Calculated properties

| Compound | System | Method | Remark | Work function [eV] | Nearest-neighbor distance from the first layer to substrate Hf [Å] | Surface-layer spin moment per atom, magnitude, from Hirshfeld analysis [μ_B] | d-band center (εd) of the topmost layer relative to EF [eV] |
|---|---|---|---|---|---|---|---|
| Ta grown pseudomorphically on Hf(0001) | 2 monolayers | r2SCAN+rVV10 | the slab's magnetism may be an artefact | 4.48 | 2.96 | 0.54 | 1.21 |